DFT results

We ran RPBE on the Ta vacancy on the Si/Ta-terminated (101) surface of CuAl₂-type Ta₂Si (unreconstructed surface, lowest-energy termination) (remark: the same calculation in r2SCAN missed its lab check on pure metals' adatoms; uses lower magnetic states in which it wasn't relaxed; this ideal face wouldn't be stable in equilibrium) and found that its migration barrier (along [-1-11]) is 2.40 eV.

We ran DFT (PBEsol) on diffusion of interstitial chromium in wurtzite aluminium nitride (path: the lowest for long-range travel within one plane, charge +3) (remark: not checked against measurements) and found that its migration barrier is 2.23 eV.

We ran hybrid DFT (HSE06) on diffusion of interstitial tin in zincblende indium(III) phosphide (path: the lowest for long-range travel, charge +2) and found that its migration barrier is 0.96 eV.

We ran RPBE on the Ni vacancy on Si-terminated fluorite NiSi2(311) (unreconstructed surface, lowest-energy termination) (remark: the same calculation in r2SCAN missed its lab check on pure metals' adatoms; its lowest form is Si vacancy plus Si on Ni's site; a lower path may exist; a lower form of the defect may exist; may depend on the cell's size; this ideal face wouldn't be stable in equilibrium) and found that its migration barrier (along [0-11]) is 1.54 eV and its saddle-point energy relative to the unreconstructed defect (along [0-11]) is 1.01 eV.

We ran DFT (r2SCAN) on Zr on Al's site paired with one Al vacancy in Zr4Al3 [P6/mmm] (remark: this method missed its lab check on diffusion in compounds; uses lower magnetic states in which it wasn't relaxed) and found that its migration barrier (in the basal plane) is 2.16 eV, its activation energy of diffusion, formation plus migration (in the basal plane, stoichiometric crystal at 300 °C) is 4.93 eV and its migration barrier counted from the lowest metastable state on its path (in the basal plane) is 1.29 eV.

We ran DFT (r2SCAN) on Si_Zr–V_Zr defect complex in zirconium disilicide [Cmcm, no. 63] (remark: this method missed its lab check on diffusion in compounds; a lower path may exist) and found that its migration barrier (along a) is 2.86 eV, its activation energy of diffusion, formation plus migration (along a, stoichiometric crystal at 300 °C) is 5.65 eV, its migration barrier counted from the lowest metastable state on its path (along a) is 2.78 eV, its migration barrier (along b) is 4.91 eV, its activation energy of diffusion, formation plus migration (along b, stoichiometric crystal at 300 °C) is 7.71 eV and its migration barrier counted from the lowest metastable state on its path (along b) is 4.84 eV.

We ran DFT (PBEsol) on the Si adatom on Si-terminated A15 Mo3Si(110) (unreconstructed surface, lowest-energy termination) (remark: the same calculation in r2SCAN missed its lab check on pure metals' adatoms) and found that its migration barrier (along [001]) is 0.45 eV, its activation energy of diffusion, formation plus migration (along [001], stoichiometric crystal at 300 °C) is 0.86 eV, its migration barrier (across [001]) is 1.25 eV and its activation energy of diffusion, formation plus migration (across [001], stoichiometric crystal at 300 °C) is 1.67 eV.

We ran DFT (PBEsol) on interstitial titanium (Tiᵢ) in titanium trialuminide [I4/mmm, no. 139] (D0_22 structure) (remark: the same calculation in r2SCAN missed its lab check on diffusion in compounds; its lowest form is Ti on Al's site plus Al interstitial) and found that its migration barrier (in the basal plane) is 1.68 eV, its activation energy of diffusion, formation plus migration (in the basal plane, stoichiometric crystal at 300 °C) is 5.24 eV, its migration barrier counted from the lowest metastable state on its path (in the basal plane) is 1.16 eV, its saddle-point energy relative to the unreconstructed defect (in the basal plane) is 0.64 eV, its migration barrier (along c) is 1.90 eV and its activation energy of diffusion, formation plus migration (along c, stoichiometric crystal at 300 °C) is 5.46 eV.

We ran RPBE on the Al vacancy on Al/Cu-terminated θ-CuAl2(101) (surface atoms displaced to the lowest-energy structure found in the as-cut cell) (remark: the same calculation in r2SCAN missed its lab check on pure metals' adatoms; its lowest form is Al vacancy plus Al on Cu's site plus Cu on Al's site; this form of the face wouldn't be stable in equilibrium; the path runs obliquely to this direction) and found that its migration barrier (along [-1-11]) is 0.58 eV, its migration barrier counted from the lowest metastable state on its path (along [-1-11]) is 0.47 eV, its migration barrier (across [-1-11]) is 0.58 eV and its migration barrier counted from the lowest metastable state on its path (across [-1-11]) is 0.47 eV.

When Mg migration by the interstitial mechanism in TiC [Fm-3m] is calculated with DFT (r2SCAN) (remark: not checked against measurements), the migration barrier (in all three dimensions) is 1.93 eV, the solution energy at the highest saddle (against bulk Mg) is 9.57 eV, the energy of the true interstitial above the lowest form, where it takes a host atom's site is 0.64 eV and the migration barrier as a true interstitial, never resting on a host atom's site is 1.29 eV.

When Mn migration by the interstitial mechanism in NiSi [Pnma] (axes b < a < c) is calculated with optB86b-vdW on r2SCAN geometries (remark: not checked against measurements), the migration barrier (along [010]) is 2.51 eV, the migration barrier (within the (100) plane) is 2.95 eV, the upper bound on the migration barrier (in all three dimensions) is 3.02 eV, the solution energy at the highest saddle (against bulk Mn) is 3.57 eV, the energy of the true interstitial above the lowest form, where it takes a host atom's site is 1.17 eV and the migration barrier as a true interstitial, never resting on a host atom's site is 1.77 eV.

When platinum diffusing by the vacancy mechanism in tantalum disilicide [P6₂22, no. 180] (substitutional on the Ta site, paired with V_Ta) is calculated with PBEsol on r2SCAN geometries (remark: not checked against measurements; an upper bound; activation energies built on it missed their lab check), the migration barrier (along [001]) is 5.65 eV, the upper bound on the migration barrier (in all three dimensions) is 6.00 eV and the top of the highest hop in which the guest moves (above the lowest guest-vacancy pair) is 1.96 eV.

We ran PBEsol on r2SCAN geometries on diffusion of interstitial cobalt in tantalum metal [P4₂/mnm, no. 136] (remark: not checked against measurements; activation energies built on it missed their lab check) and found that its migration barrier (in all three dimensions) is 1.16 eV.

When diffusion of interstitial hydrogen in cubic zinc telluride (path: the lowest for long-range travel, charge -1) is calculated with DFT (PBEsol) (remark: not checked against measurements), the migration barrier is 0.85 eV.

We ran DFT (PBEsol) on diffusion of interstitial titanium in m-hafnium dioxide (path: the lowest for long-range travel along one line, charge +2) (remark: a change of spin could lower the barrier; not checked against measurements) and found that its migration barrier is 2.74 eV, its migration volume (positive if pressure raises the barrier) is 11.1 Å³, its slope of the migration barrier with tensile biaxial strain in the (001) plane is -98 meV/% and its slope of the migration barrier with tensile strain under uniaxial stress along [100] is -93 meV/%.

When a surface Lu vacancy on Lu-terminated Al₂Lu(100) (C15 structure) (unreconstructed surface, lowest-energy termination) is calculated with RPBE (remark: the same calculation in r2SCAN missed its lab check on pure metals' adatoms; a lower path may exist; this ideal face wouldn't be stable in equilibrium), the migration barrier (along the faster of two perpendicular surface axes) is 1.95 eV and the migration barrier (along the slower of two perpendicular surface axes) is 2.45 eV.

We ran DFT (PBEsol) on the Si adatom on Si/Ti-terminated Mn5Si3-type Ti5Si3(10-11) (ideal cut, lowest-energy termination) (remark: the same calculation in r2SCAN missed its lab check on pure metals' adatoms; a lower path may exist; uses lower magnetic states in which it wasn't relaxed) and found that its migration barrier (along [010]) is 1.28 eV, its activation energy of diffusion, formation plus migration (along [010], stoichiometric crystal at 300 °C) is 2.04 eV, its migration barrier counted from the lowest metastable state on its path (along [010]) is 1.01 eV, its migration barrier (across [010]) is 1.32 eV and its activation energy of diffusion, formation plus migration (across [010], stoichiometric crystal at 300 °C) is 2.08 eV.

When diffusion of the pair of substitutional S and a vacancy on Al sites along the Σ3 (111)[1-10] symmetric tilt grain boundary in CsCl-type IrAl is calculated with RPBE (remark: not checked against measurements), the migration barrier (along [1-10]) is 1.07 eV, the migration barrier (along [11-2]) is 1.07 eV, the migration barrier in the easiest direction minus the bulk's is -0.83 eV and the migration barrier in the easiest direction minus the bulk's, plus the segregation energy is -0.74 eV.

When diffusion of interstitial sodium in cubic yttrium(III) oxide [Ia3̄, no. 206] (path: the lowest for long-range travel, charge +1) is calculated with DFT (r2SCAN) (remark: not checked against measurements), the migration barrier is 1.14 eV.

We ran RPBE on a single calcium atom adsorbed on the Ca-terminated (311) facet of Al₂Ca in the C15 structure (unreconstructed surface, lowest-energy termination) (remark: the same calculation in r2SCAN missed its lab check on pure metals' adatoms; this ideal face wouldn't be stable in equilibrium) and found that its migration barrier (along [0-11]) is 0.87 eV, its activation energy of diffusion, formation plus migration (along [0-11], stoichiometric crystal at 300 °C) is 1.07 eV and its migration barrier counted from the lowest metastable state on its path (along [0-11]) is 0.70 eV.

We ran DFT (PBEsol) on the Sc-site vacancy at the Al/Sc-terminated (100) facet of Al₃Sc (L1_2) (unreconstructed surface, lowest-energy termination) (remark: the same calculation in r2SCAN missed its lab check on pure metals' adatoms) and found that its migration barrier is 2.26 eV and its activation energy of diffusion, formation plus migration (stoichiometric crystal at 300 °C) is 2.82 eV.

We ran RPBE on diffusion of the Si vacancy along the (113) twin boundary in C54 TiSi2 (axis convention a < b < c (shortest to longest)) (remark: not checked against measurements) and found that its migration barrier (along [1-10]) is 0.31 eV, its migration barrier (in the plane, perpendicular to [1-10]) is 0.71 eV, its migration barrier in the easiest direction minus the bulk's is -0.10 eV and its migration barrier in the easiest direction minus the bulk's, plus the segregation energy is -1.77 eV.

When tungsten diffusing by the vacancy mechanism in tantalum aluminum carbide Ta₂AlC [P6₃/mmc, no. 194] (substitutional on the Al site, paired with V_Al) is calculated with optB86b-vdW on r2SCAN geometries (remark: not checked against measurements; activation energies built on it missed their lab check), the migration barrier (within the (001) plane) is 1.39 eV and the top of the highest hop in which the guest moves (above the lowest guest-vacancy pair) is 1.39 eV.

We ran DFT (r2SCAN) on the Si vacancy on the Hf/Si-terminated (101) surface of CuAl₂-type Hf₂Si (unreconstructed surface, lowest-energy termination) (remark: this method missed its lab check on pure metals' adatoms; uses lower magnetic states in which it wasn't relaxed; this ideal face wouldn't be stable in equilibrium) and found that its migration barrier (along [-1-11]) is 2.31 eV, its activation energy of diffusion, formation plus migration (along [-1-11], stoichiometric crystal at 300 °C) is 3.89 eV, its migration barrier (across [-1-11]) is 2.95 eV and its activation energy of diffusion, formation plus migration (across [-1-11], stoichiometric crystal at 300 °C) is 4.52 eV.

When Mn migration by the vacancy mechanism in Mo2N [I41/amd] (on Mo's site, paired with a vacancy of Mo) is calculated with DFT (r2SCAN) (remark: not checked against measurements; the host's order may not be its lowest; the perfect host can distort, which makes this less sure; a lower path may be missing; activation energies built on it missed their lab check), the migration barrier (along [100]) is 2.65 eV, the upper bound on the migration barrier (in all three dimensions) is 2.66 eV and the top of the highest hop in which the guest moves (above the lowest guest-vacancy pair) is 0.57 eV.

When diffusion of interstitial germanium in disilicon dinitride oxide [Cmc2₁, no. 36] (path: the lowest for long-range travel along one line, charge +2) is calculated with DFT (r2SCAN) (remark: not checked against measurements), the migration barrier is 0.68 eV, the migration volume (positive if pressure raises the barrier) is 4.0 Å³, the slope of the migration barrier with tensile biaxial strain in the (001) plane is -42 meV/% and the slope of the migration barrier with tensile strain under uniaxial stress along [100] is 30 meV/%.

When molybdenum diffusing by the vacancy mechanism in rhenium [P6₃/mmc, no. 194] (substitutional on the Re site, paired with V_Re) is calculated with DFT (r2SCAN) (remark: not checked against measurements), the migration barrier (within the (001) plane) is 1.62 eV, the upper bound on the migration barrier (in all three dimensions) is 1.69 eV, the top of the highest hop in which the guest moves (above the lowest guest-vacancy pair) is 0.75 eV and the solute-vacancy binding energy (positive if they attract) is 0.14 eV.

When diffusion of interstitial hafnium in zincblende SiGe (an ordered alloy, path: the lowest for long-range travel, charge 0) is calculated with DFT (PBEsol) (remark: a change of spin could lower the barrier; not checked against measurements), the migration barrier is 1.92 eV, the migration volume (positive if pressure raises the barrier) is 12.6 Å³, the slope of the migration barrier with tensile biaxial strain in the (001) plane (minimum over orientations) is -94 meV/%, the slope of the migration barrier with tensile biaxial strain in the (001) plane (maximum over orientations) is -48 meV/%, the slope of the migration barrier with tensile strain under uniaxial stress along [110] (minimum over orientations) is -99 meV/% and the slope of the migration barrier with tensile strain under uniaxial stress along [110] (maximum over orientations) is 8 meV/%.

We ran HSE06 on r2SCAN geometries on W migration by the vacancy mechanism in ZrN [Fm-3m] (on Zr's site, paired with a vacancy of Zr) (remark: not checked against measurements; a hybrid on so coarse a k-mesh is unreliable in a metal; activation energies built on it missed their lab check) and found that its migration barrier (in all three dimensions) is 3.95 eV and its top of the highest hop in which the guest moves (above the lowest guest-vacancy pair) is 3.95 eV.

When W migration by the vacancy mechanism in alpha-Ti [P63/mmc] (path: the lowest for long-range travel within one plane, on Ti's site, paired with a vacancy of Ti) is calculated with DFT (r2SCAN), the migration barrier is 0.61 eV.

When migration of the Hf_Ga–v_Ga pair in hexagonal gallium(III) nitride (path: the lowest for long-range travel within one plane, charge -2) is calculated with hybrid DFT (HSE06) (remark: not checked against measurements), the migration barrier is 2.60 eV.

We ran PBEsol on r2SCAN geometries on Mo migration by the vacancy mechanism in Ti2AlC [P63/mmc] (on Al's site, paired with a vacancy of Al) (remark: not checked against measurements; an upper bound; activation energies built on it missed their lab check) and found that its migration barrier (within the (001) plane) is 0.87 eV and its top of the highest hop in which the guest moves (above the lowest guest-vacancy pair) is 0.63 eV.